Calculated properties

Formula  Method  Remark  Thermochemical threshold energy at 0 K [eV]
the gas-phase dissociative electron attachment e⁻ + ReOCl → ReO⁻ + Cl  B2GP-PLYP-D3(BJ)//ωB97X-D3(BJ)  not checked against measurements  3.34